Computed values

Task: estimate the rev-vdW-DF2//r²SCAN+rVV10 result for the reaction SiH(NMe2)3 → SiH(NMe2)2* + NMe2* (dissociative adsorption) on bare α-quartz SiO2(0001), closed by siloxane bridges (1.44 nm² cell) (remark: r2SCAN+rVV10 missed its lab check on barriers; another bond may react more easily; may be largely strain).
Answer: ΔE‡_rev 0.11 eV

Task: estimate the HSE06-D3(BJ)//r²SCAN+rVV10 result for the etch step (*Si)SiBr3 + HBr(g) → *SiH + SiBr4(g) (HBr breaking the last Si-Si back bond; once the site has reacted with 2 HBr) on Si(111), with one H on each top Si atom (1.15 nm² cell) (remark: r2SCAN+rVV10 missed its lab check on barriers; may include the relief of strain in an etched pit).
Answer: backward activation energy Ea,b (adsorbed products as reference) 2.80 eV

Q: What does HSE06-D3(BJ)//r²SCAN+rVV10 give for the etch step (*N)2SiF2 + HCl(g) → (*N)SiClF2 + *NH (HCl breaking the Si-N back bond; once the site has reacted with 1 HF) on β-Si3N4(10-10) with 4.5 NH2 and 4.5 NH per nm² (1.32 nm² cell) (remark: r2SCAN+rVV10 missed its lab check on barriers; a higher saddle may lie on the way; the saddle covers only a later part of the step; the saddle covers only part of the step)?
A: The ΔE‡_rev is 1.67 eV.